When a surface Al atom (bonded to 3 O, and to O of the adsorbate; 0.4 Å above the adsorbate-free surface's top heavy atom) beside reacted AlMe2(OiPr) (split into C4H10AlO (on Al and O) and CH3 (on Al)) on clean α-Al2O3(0001) slab (adsorption density 0.73 nm⁻²) is calculated with r2SCAN+rVV10 (remark: other products may be lower), the shortest Al-O bond distance is 1.72 angstrom, the longest Al-O bond distance is 1.79 angstrom and the Al(surface)-O(adsorbate) bond distance is 1.86 angstrom.